First-principles data

SiO2, primary O recoil, α-quartz phase, one run, 42.8 eV primary knock-on atom with 2 bonds to Si, 180 atoms, T = 0 K, initial velocity along [-0.37 -0.63 1 -0.83] at 23° to one of its bond vectors, aimed 0.6 Å off the Si atom 1.5 Å ahead | r²SCAN molecular dynamics | number of vacant O sites left: 1 | number of vacant Si sites left: 0.00 | number of atoms left out of place (interstitial, shifted or on another element's site): 2 | number of atoms that took a like atom's site: 0.00 | final distance of the struck atom from its site: 3.8 Å